DFT results

We ran CCSD(T)//ωB97X-D3(BJ) on the gas-phase dissociative ionization e⁻ + SiH(NH2)2 → SiH(NH2) + NH2⁺ + 2 e⁻ (remark: not checked against measurements) and found that its thermochemical threshold energy at 0 K is 13.86 eV.

We ran PBEsol + transition-state theory with r2SCAN vibrations on interstitial Al in Zr-Al compound Zr4Al3 (No. 191) (remark: the same calculation in r2SCAN missed its lab check on diffusion in compounds; a lower path may exist) and found that its log10 of the defect's own diffusion coefficient in cm²/s at 300 °C (along c) is -10.1.